DFT results

formula, symmetry, system, functional, remark, result
Li5Rh3In8 intermetallic, "Pm-3m, cubic", -, RPBE, -, DFT-RPBE adsorption energy E_ads of O -0.44 eV; ΔE_ads(CO) at the RPBE level -1.32 eV; E_ads(O) − E_ads(CO) (RPBE) 0.87 eV
Y2MgNi2 intermetallic, "P4/mbm, tetragonal", -, DFT-PBEsol, -, magnetic moment 0.00 μB per atom
palladium platinum arsenide PdPt2As, "Cmcm, orthorhombic", -, DFT-r2SCAN, -, average volume per atom 16.5 Å^3/atom
Li2Sr3Mg2Al2N6, "Cm, monoclinic", -, DFT-r2SCAN, -, ΔEf -1.01 eV per atom
thorium hafnium selenide Th2HfSe6, "P-31m, trigonal", -, r2SCAN+rVV10, -, average volume per atom 30.6 Å^3/atom
Sr2CuGaO3S, P4/nmm, -, DFT-r2SCAN, -, ΔEf -2.21 eV per atom
Mg5Pt6In intermetallic, "P4/mmm, tetragonal", (001) facet, DFT-r2SCAN, -, adsorption energy of the undissociated H2S molecule with the r²SCAN meta-GGA -0.14 eV
SrCa(O2)(OH)2, "C2/m, monoclinic", (11-2) facet, DFT-r2SCAN, -, surface formation energy 0.48 J m⁻²
CaPb2MgTe2O12, "Cmm2, orthorhombic", -, G0W0 from r2SCAN, -, theoretical fundamental band gap from G₀W₀ 2.10 eV
NbPdBe7 intermetallic, "R-3m, rhombohedral", neutral Nb vacancy, r2SCAN+rVV10, -, vacancy-induced Δμ_tot 0.00 Bohr magnetons
cobalt aluminum boride Co2AlB2, "Cmmm, orthorhombic", elements: metals, DFT-r2SCAN, -, lowest antisite pair formation energy 1.94 eV
Na6BaTi8O20, R-3, -, r2SCAN+U, -, ρ 3.87 g/cm³; formation energy ΔEcp relative to the most competing phases 41 meV/atom
lithium copper zinc telluride LiCuZnTe2, "R3m, rhombohedral", -, DFT-r2SCAN, -, K0 49 GPa
La2YO3, P-3m1, (10-11) surface, r2SCAN+rVV10, -, surface formation energy 1.31 J m⁻²
La3YRu6Os2, R-3m, (02-21) surface, DFT-r2SCAN, "on (02−21), C next to La and Ru, H to Ru and Y", "EFS(CH4 dissociation, adjacent fragments, r²SCAN) -1.05 eV"
TbMg3, Fm-3m, -, DFT-r2SCAN, -, G-modulus 30 GPa; Young's modulus 73 GPa